{"formula": "Al3AsGa2P4", "sg": "Cm", "xc": "HSE06@PBE", "computed smallest direct gap [eV]": 2.684}
{"formula": "O6Sr2TaTi", "sg": "I4/m", "xc": "DFT (PBE)", "mean density of states in a window of roughly ±0.4 eV centred on E_F [states/eV per atom]": 0.211}
{"formula": "SeSn3Te2", "sg": "P-3m1", "case": "neutral selenium interstitial, 24-atom supercell", "xc": "DFT (PBEsol)", "maximum host-atom displacement [Å]": 1.114}
{"formula": "AuCoHf2Sn2", "sg": "R3m", "case": "neutral hafnium vacancy defect (10-fold site), 24-atom supercell", "xc": "DFT (PBEsol)", "remark": "doubtful: the moment doesn't fit the electron count, so bands are partly filled on this k-mesh", "computed largest eigenvalue gap in the neighborhood of the Fermi level [eV]": 0.611, "computed energy of the lowest unoccupied state relative to the highest occupied state [eV]": 0.000}